Calculated properties

When the band of the Si-O stretch of O bonded to Hf and Si (mixed with the Hf-O stretch of O bonded to Hf and Si; one mode per cell) at the reacting site before the step Hf-O-H* + AlMe3 → Hf-O-AlMe2* + CH4 (earlier: HfCl4 binds at O-H and loses Cl as HCl, then H2O replaces the grafted group's Cl with OH, releasing HCl (three times)) on α-cristobalite SiO₂(101) with a single-silanol density of 4.9 nm⁻² (computational cell 1.6 nm² in area) is calculated with rev-vdW-DF2 (remark: such values missed their lab check in r2SCAN+rVV10), the harmonic vibrational wavenumber ν̃ is 1020 1/cm.
We ran DFT (PBEsol) on the band of the antisymmetric N-H stretch of NH2 bonded to Hf (the higher in wavenumber of 2 such; one mode per cell) at the reacting site before the step N-HfCl(NH2)2* + NH3 → N-Hf(NH2)3* + HCl (earlier: HfCl4 binds at N-H and loses Cl as HCl, then NH3 replaces the grafted group's Cl with NH2, releasing HCl (twice)) on β-Si₃N₄(0001) (NH₂: 6.0 nm⁻², NH: 6.0 nm⁻²) (computational cell 1.5 nm² in area) (remark: such values missed their lab check in r2SCAN+rVV10) and found that its harmonic vibrational wavenumber ν̃ is 3499 1/cm.
We ran DFT (PBEsol) on the band of the symmetric B-Cl stretch of Cl bonded to B (mixed with the Si-B stretch of B bonded to two Cl and Si; the higher in wavenumber of 2 such; one mode per cell) at the reacting site after the step BCl3(g) → BCl2* + Cl* (at two bonded surface atoms (bare Si and bare Si)) on otherwise H-covered Si(110) (1.3 nm² cell) (remark: the product may have lower forms) and found that its harmonic vibrational wavenumber ν̃ is 832 1/cm.
We ran rev-vdW-DF2 on the band of the symmetric Mo-Si stretch of SiH bonded to three Mo (one mode per cell) at the reacting site before the step Cl* + SiH3* → SiH3Cl (earlier: SiH3Cl dissociates at its bond to Cl) on pristine Mo(110) slab (computational cell 1.1 nm² in area) (remark: such values missed their lab check in r2SCAN+rVV10) and found that its harmonic vibrational wavenumber ν̃ is 357 1/cm.